Simulation summary

We ran RPA@PBEsol//r2SCAN+rVV10 on EtSH adsorbed on α-cristobalite SiO2(101) with 4.9 F per nm² (non-dissociative adsorption, θ = 0.61 nm⁻²) (remark: not checked against measurements) and found that its adsorption energy, defined as E(adsorbate/surface) − E(surface) − E(free adsorbate) is -0.25 eV.

When CF2 adsorbed on fluorinated α-Al2O3(0001), with 15.3 bridging F per nm² (coverage 0.73 per nm², intact) is calculated with ωB97M-V//r2SCAN+rVV10 (remark: not checked against measurements), the adsorption energy, defined as E(adsorbate/surface) − E(surface) − E(free adsorbate) is -0.16 eV.

We ran r2SCAN+rVV10//rev-vdW-DF2 on SiH4_ads on ruthenium (10-11) (remark: the same calculation in rev-vdW-DF2 missed its lab check; some starts fell apart, so it may be short-lived) and found that its energy of adsorption (negative = exothermic) is -2.57 eV.

When GaEt3 adsorbed on fluorinated monoclinic HfO2(-111), with 18.3 F per nm² (non-dissociative adsorption, θ = 0.76 nm⁻²) is calculated with ωB97M-V//r2SCAN+rVV10 (remark: not checked against measurements; the surface is metastable, as it has a lower form), the adsorption energy, defined as E(adsorbate/surface) − E(surface) − E(free adsorbate) is -0.82 eV.

We ran vdW-DF2 on SiMe3(OMe) adsorbed on Mo(110), with half a layer of O in threefold hollows (2×1) (non-dissociative adsorption, θ = 0.89 nm⁻²) (remark: not checked against measurements; at best metastable, as a reacted form is lower in r2SCAN+rVV10) and found that its adsorption energy, defined as E(adsorbate/surface) − E(surface) − E(free adsorbate) is -0.62 eV.

When H2S at the β-Si3N4(0001) surface with Cl and NH densities of 6.0 and 6.0 per nm² (non-dissociative adsorption, θ = 0.67 nm⁻²) is calculated with RPA@PBEsol//r2SCAN+rVV10 (remark: not checked against measurements), the adsorption energy, defined as E(adsorbate/surface) − E(surface) − E(free adsorbate) is -0.12 eV.

We ran RPBE-D3//r2SCAN+rVV10 on SiHCl3 on clean Si(100)-p(2×2) with buckled dimers (non-dissociative adsorption, θ = 0.85 nm⁻²) (remark: the same calculation in r2SCAN+rVV10 missed its lab check; at best metastable, as a reacted form is lower in r2SCAN+rVV10) and found that its adsorption energy, defined as E(adsorbate/surface) − E(surface) − E(free adsorbate) is -0.37 eV.

When MoCl5 on fluorinated m-ZrO2(-111), surface F density 18.0 × 10¹⁴ cm⁻² (non-dissociative adsorption, θ = 0.75 nm⁻²) is calculated with ωB97M-V//r2SCAN+rVV10 (remark: not checked against measurements; the surface is metastable, as it has a lower form; a bond of the surface opens), the adsorption energy, defined as E(adsorbate/surface) − E(surface) − E(free adsorbate) is -0.92 eV.